Simulation summary

crystal; system; theory; remark; result
a-Ta2O5 with an OH site density of 4.7 sites/nm²; reaction O-H* + MoF6 → O-MoF5* + HF, 1.27 nm² cell; optB88-vdW//r²SCAN+rVV10; "not checked against measurements; one patch of a glass that a learned potential made; other bonds change too; the slab has a lower form"; "ΔE_rxn (separated reactants → adsorbed products) -1.88 eV; ΔEr for non-interacting reactants going to non-interacting products -1.39 eV; energy of desorption of the volatile product 0.49 eV"
TMS-functionalized α-cristobalite SiO2(101) with 2.4 O-TMS and 2.4 OH per nm²; "F atom (in C2HF3O2; bonded to C; one of 3 alike) of reacted CF3COOH (turned into C3H4F3O2 (with CH3 from the slab, on Si)), coverage 0.61 per nm²"; PBEsol ΔSCF on r²SCAN+rVV10 geometries; "its lab check passed, but had no case like this; one of several forms of this termination; other products may be lower"; EB(F 1s) (adsorbate-free surface E_vac = 0, calibrated to one experimental line) 692.97 eV
gas-phase dissociative ionization e⁻ + Mo(NtBu)2Br → Mo(NtBu)2 + Br⁺ + 2 e⁻; -; PBE0-D3(BJ)//ωB97X-D3(BJ); "not checked against measurements; a ground state's spin is unsure"; Eth (thermochemical, 0 K) 15.92 eV
Lu- and Ta-codoped o-ZrO2 (Pca2₁), Lu at 3.12% and Ta at 3.12% of the cation sublattice; stress-free, one quasi-random Zr30LuTaO64 cell, lowest unconstrained path found for polarization reversal in 32 formula units; r²SCAN+rVV10; not checked against measurements; energy barrier to polarisation reversal, ΔEb 36.3 meV per formula unit
gas-phase dissociative ionization e⁻ + GeHMe2Cl → GeHMe2 + Cl⁺ + 2 e⁻; -; PBE0-D3(BJ)//ωB97X-D3(BJ); not checked against measurements; Eth (thermochemical, 0 K) 17.31 eV
Mo(C6H6)* on a-Al2O3 (7.2 OH/nm², formed via Mo(C6H6)2 → Mo(C6H6)* + C6H6); reaction Mo(C6H6)* + H2 → Mo(H2)* + C6H6 (with the co-reactant's H-H bond parted), 1.11 nm² cell, gas at 10 Pa; transition-state theory on rev-vdW-DF2//r²SCAN+rVV10; "not checked against measurements; a higher saddle may lie on the way; a lower path may exist; a spin crossing wasn't calculated; an upper limit; its electronic state is in doubt; one patch of a glass that a learned potential made; the adsorbed product is no minimum; the precursor's own reaction is doubtful; the products lie above the transition state; the slab has a lower form"; "log10 of the net turnover frequency in s⁻¹ at 150 °C, neglecting competing reactions -11.2; log10 of the net turnover frequency in s⁻¹ at 250 °C, neglecting competing reactions -7.6; log10 of the net turnover frequency in s⁻¹ at 350 °C, neglecting competing reactions -5.1; log10 of the net turnover frequency in s⁻¹ at 450 °C, neglecting competing reactions -3.4"
amorphous La2O3; one H2O molecule; r²SCAN on r²SCAN+rVV10 geometries; "not checked against measurements; a learned potential made the glass; for the intact gas, which may also react with the glass; in some cells a structure isn't fully relaxed, or the energy may include a settling of the glass"; E(host + gas) − E(host) − E(free gas) at the most stable site (median of 4 cells) -0.88 eV
alpha-gallium nitride; As incorporated on the N sublattice, charge +1, spin 1/2, about C1 symmetry, nucleus: Ga with 3 N at 1.92 to 1.93 Å and 1 As at 2.29 Å, 2.29 Å from the atom with the most spin; DD-PBE0 on HSE06 geometries; -; "nuclear quadrupole coupling constant (NQCC) of gallium-69 17.9 MHz; Voronoi spin population of the atom -0.001 electrons"
bare Si(100), with buckled dimers (p(2×2)); N atom (bonded to N, and to Si of the surface) of intact adsorbed N2O, coverage 0.85 per nm²; HSE06 ΔSCF on r²SCAN+rVV10 geometries; "at best metastable, as a reacted form is lower; less sure, as electrons probably drifted into a level that the hole pulls down"; EB(N 1s) (adsorbate-free surface E_vac = 0, calibrated to one experimental line) 402.43 eV
gas-phase reaction Cu2Cl2 → 2 CuCl; -; r²SCAN+rVV10//PBE0-D3(BJ); not checked against measurements; enthalpy of dissociation at 298 K 228.2 kJ mol⁻¹
oxygen vacancy (V_O) in amorphous indium gallium zinc oxide with In:Ga:Zn = 1:4:1; 174-atom sample no. 4; HSE06 + transition-state theory with r²SCAN prefactors; "a learned potential made the glass; not checked against measurements"; "activation energy of the defect's diffusivity at charge +2, 100 to 400 °C 1.03 eV; log10 of the frequency factor D0 for diffusion in cm²/s, charge +2, 100–400 °C -1.1"
Ta(CH3NCH2)(ads) on TaSi2(10-12) with Si termination; -; RPBE//rev-vdW-DF2; the same calculation in rev-vdW-DF2 missed its lab check; E_f (vs. Ta(s), CH4(g), NH3(g), H2(g)) 2.02 eV